{"compound": "Y4SbP2Bi", "space_group": "P4/mmm", "method": "PET-OMat-S (machine-learned potential)", "bulk modulus [GPa]": 67}
{"compound": "famatinite Cu3SbS4", "space_group": "I-42m", "method": "HSE06", "density of states within about 0.4 eV of the Fermi level [states/eV per atom]": 0.065}
{"compound": "β-molybdenum diboride", "system": "Na-for-Mo substitution, 1 of 8 replaced", "method": "MACE-MPA-0 (machine-learned potential)", "substitution energy [eV]": 3.6}
{"compound": "Ba4PBiO", "space_group": "I4mm", "system": "neutral P vacancy, vs. pure elements, 35 atoms/cell", "method": "r2SCAN+rVV10", "formation energy [eV]": 3.7}
{"compound": "BeZnSn2As4 (beryllium zinc tin arsenide)", "space_group": "I-4", "system": "(100) slab, film thickness 11.4 Å", "method": "HISS+SOC", "calculated band gap [eV]": 1.5}
{"compound": "Y2Rh5P2", "space_group": "P4/mmm", "system": "neutral Rh vacancy (14-fold site), 36-atom cell", "method": "PBEsol", "density of states within about 0.4 eV of the Fermi level [states/eV per atom]": 0.456}
{"compound": "CsMgAgS2", "space_group": "Cmme", "system": "neutral S-on-Ag antisite, 30-atom cell", "method": "r2SCAN+D3(BJ)", "net spin moment of the cell [μB]": 1, "largest spin moment on one atom [μB]": 0.301}
{"compound": "Sr-Ca-Zn compound Sr5CaZn6", "space_group": "Cmmm", "method": "HSE06", "calculated band gap [eV]": 0.0}
{"compound": "Zr3Ti3CoSe2", "space_group": "P-62m", "method": "BLYP", "density of states within about 0.4 eV of the Fermi level [states/eV per atom]": 0.871}
{"compound": "Ta2O5", "space_group": "Cmmm", "system": "Mo substituting for Ta, 8.33% Mo", "method": "DD-RSH-CAM", "calculated gap between filled and empty levels [eV]": 3.318, "net spin moment of the cell [μB]": 1, "largest spin moment on one atom [μB]": 0.621}
{"compound": "Sr-Sc-Pt-Zn compound Sr2ScPt4Zn3", "space_group": "C222", "method": "PBEsol", "remark": "doubtful: it relaxed to a cell whose proportions differ from the given one's by over 8%", "density of states within about 0.4 eV of the Fermi level [states/eV per atom]": 0.434}
{"compound": "Pt6Ag2Zn", "space_group": "Fmmm", "method": "HISS", "calculated band gap [eV]": 0.0}
{"compound": "Hg2ZnTe3 (mercury zinc telluride)", "space_group": "Cc", "system": "(010) slab, film thickness 6.8 Å", "method": "r2SCAN", "calculated band gap [eV]": 1.3}
{"compound": "CuAlSTe", "space_group": "Cc", "system": "I-for-Te substitution, 1 of 10 replaced", "method": "rVV10", "calculated widest gap near the Fermi level [eV]": 1.202, "calculated gap between filled and empty levels [eV]": 0.000}
{"compound": "YScAl2N4 (yttrium scandium aluminum nitride)", "space_group": "R3m", "method": "r2SCAN", "calculated smallest direct gap [eV]": 1.644}
{"compound": "tantalum disilicide", "space_group": "P3112", "system": "Ir-for-Si substitution, 1 of 18 replaced", "method": "r2SCAN+SOC", "density of states within about 0.4 eV of the Fermi level [states/eV per atom]": 0.334}
{"compound": "wurtz-stannite Cu2CdSiSe4", "system": "O-for-Se substitution (site 2 of 3), 1 of 16 replaced", "method": "GAM", "remark": "doubtful: it includes the strain energy of another functional's geometry", "substitution energy [eV]": -1.7}
{"compound": "CoTi2S4 (cobalt titanium sulfide)", "space_group": "C2/m", "system": "(001) slab, film thickness 10.2 Å", "method": "r2SCAN", "density of states within about 0.2 eV of the Fermi level [states/eV per atom]": 0.542}
{"compound": "α-copper(II) orthovanadate", "space_group": "P-1", "system": "Mo-for-vanadium substitution, 1 of 4 replaced", "method": "HSE06", "calculated gap between filled and empty levels [eV]": 0.392, "net spin moment of the cell [μB]": 5, "largest spin moment on one atom [μB]": 0.756}
{"compound": "Y3Se2", "space_group": "R-3m", "system": "neutral Y vacancy (6-fold site), 35-atom cell", "method": "LDA", "density of states within about 0.4 eV of the Fermi level [states/eV per atom]": 0.857}
{"compound": "InSb3S6", "space_group": "Cmc21", "method": "PET-OMat-S+D3(BJ) (machine-learned potential)", "formation energy [eV per atom]": -0.4}
{"compound": "HfZrCN", "space_group": "P3m1", "system": "Mo-for-Hf substitution (next to 6 C), 1 of 8 replaced", "method": "HSE06", "density of states within about 0.4 eV of the Fermi level [states/eV per atom]": 0.240}
{"compound": "CaAuAs (calcium gold arsenide)", "space_group": "P63mc", "method": "HSE06", "remark": "doubtful: the k-points may have missed a band edge, or a crossing of bands", "calculated band gap [eV]": 0.2}
{"compound": "CuCdAlTe3 (copper cadmium aluminum telluride)", "space_group": "Cm", "system": "(010) slab, film thickness 6.5 Å", "method": "SOGGA", "remark": "doubtful: it includes the strain energy of another functional's geometry", "surface energy [J/m²]": 0.4}
{"compound": "Ga2Al2BAs5", "space_group": "R3m", "system": "neutral antisite B on the Ga sublattice (site 1 of 2), cell size N_atoms = 40", "method": "HSE06", "calculated widest gap near the Fermi level [eV]": 0.896, "calculated gap between filled and empty levels [eV]": 0.896}
{"compound": "NaMnO4", "space_group": "P21/c", "system": "neutral Na vacancy, 24-atom cell", "method": "HSE06", "calculated gap between filled and empty levels [eV]": 1.510, "net spin moment of the cell [μB]": 1, "largest spin moment on one atom [μB]": 0.488}
{"compound": "Zr3Zn4Se (zirconium zinc selenide)", "space_group": "I4/mcm", "system": "Fe-for-Zn substitution, 1 of 16 replaced", "method": "PBEsol", "density of states within about 0.4 eV of the Fermi level [states/eV per atom]": 0.512, "spin polarisation near the Fermi level [%]": -3.24, "largest spin moment on one atom [μB]": 1.295}
{"compound": "Ti-In compound Ti5In4", "system": "(110)-oriented film, about 7 Å thick, with tin in place of the outermost indium", "method": "r2SCAN", "density of states within about 0.2 eV of the Fermi level [states/eV per atom]": 0.994}
{"compound": "Y-Pd-Al compound YPd2Al", "space_group": "P63/mmc", "system": "neutral antisite Al on the Y sublattice, cell size N_atoms = 32", "method": "LDA", "density of states within about 0.4 eV of the Fermi level [states/eV per atom]": 0.517}
{"compound": "Fe-Co compound FeCo5", "space_group": "Cmmm", "method": "PBEsol", "volume [Å³ per atom]": 11}
{"compound": "cubic barium tin oxide", "space_group": "Pm-3m", "system": "Sc-for-Ba substitution, Sc doping level: 14.3%", "method": "HSE06", "calculated widest gap near the Fermi level [eV]": 2.388, "calculated gap between filled and empty levels [eV]": 0.000, "experimental value": "undoped BaSnO3 (perovskite, Pm-3m): band gap = 3.1 eV"}
{"compound": "Y3NiAl3Ge2 (yttrium nickel aluminum germanide)", "space_group": "P-62m", "system": "(10-10) slab, film thickness 11.9 Å", "method": "r2SCAN+rVV10", "work function [eV]": 3.1}